crystal, theory, result
Zn0.1875Cd0.8125S0.8125Te0.1875/Hg0.4375Zn0.5625Se on Zn0.125Mg0.875Se(001), HSE06+SOC, CBO (Hg0.4375Zn0.5625Se relative to Zn0.1875Cd0.8125S0.8125Te0.1875) -0.413 eV; VBO (Zn0.1875Cd0.8125S0.8125Te0.1875 relative to Hg0.4375Zn0.5625Se) -0.298 eV; computed band gap Eg of Zn0.1875Cd0.8125S0.8125Te0.1875 1.69 eV; computed band gap Eg of Hg0.4375Zn0.5625Se 0.975 eV
Ge–SiGe (81.25% Ge) heterointerface (substrate: Si0.1875Ge0.8125(001)), HSE06+SOC, CBO (Si0.1875Ge0.8125 relative to Ge) 0.0233 eV; VBO (Ge relative to Si0.1875Ge0.8125) 0.193 eV; computed band gap Eg of Ge 0.710 eV; computed band gap Eg of Si0.1875Ge0.8125 0.926 eV
AlAs0.5Sb0.5/GaSb on AlAs0.5Sb0.5(110), HSE06+SOC, CBO (GaSb relative to AlAs0.5Sb0.5) -0.146 eV; VBO (AlAs0.5Sb0.5 relative to GaSb) -0.973 eV; computed band gap Eg of AlAs0.5Sb0.5 1.58 eV; computed band gap Eg of GaSb 0.456 eV
β-Al0.75Ga1.25O3/β-AlGaO3 on β-Al1.5Ga0.5O3(−201), a dielectric-dependent hybrid+SOC, CBO (β-AlGaO3 relative to β-Al0.75Ga1.25O3) 0.273 eV; computed band gap Eg of β-Al0.75Ga1.25O3 6.10 eV; computed band gap Eg of β-AlGaO3 6.46 eV
In0.5625Al0.4375As0.4375P0.5625–InAlAs (50% In) heterointerface (substrate: In0.5625Ga0.4375As(110)), HSE06+SOC, CBO (In0.5Al0.5As relative to In0.5625Al0.4375As0.4375P0.5625) -0.0457 eV; VBO (In0.5625Al0.4375As0.4375P0.5625 relative to In0.5Al0.5As) -0.117 eV; computed band gap Eg of In0.5625Al0.4375As0.4375P0.5625 1.56 eV; computed band gap Eg of In0.5Al0.5As 1.39 eV
ZnO–Mg0.375Cd0.25Zn0.375O heterointerface (substrate: ZnO(0001)), HSE06+SOC, CBO (Mg0.375Cd0.25Zn0.375O relative to ZnO) -0.125 eV; computed band gap Eg of ZnO 2.47 eV; computed band gap Eg of Mg0.375Cd0.25Zn0.375O 2.67 eV
Ge–SiGe (71.875% Ge) heterointerface (substrate: Si0.5Ge0.5(001)), HSE06+SOC, CBO (Si0.28125Ge0.71875 relative to Ge) -0.105 eV; VBO (Ge relative to Si0.28125Ge0.71875) 0.295 eV; computed band gap Eg of Ge 0.681 eV; computed band gap Eg of Si0.28125Ge0.71875 0.870 eV
GaAsSb (43.75% Sb)–In0.625Al0.25Ga0.125As heterointerface (substrate: InP(001)), HSE06+SOC, CBO (In0.625Al0.25Ga0.125As relative to GaAs0.5625Sb0.4375) -0.240 eV; VBO (GaAs0.5625Sb0.4375 relative to In0.625Al0.25Ga0.125As) 0.473 eV; computed band gap Eg of GaAs0.5625Sb0.4375 0.690 eV; computed band gap Eg of In0.625Al0.25Ga0.125As 0.924 eV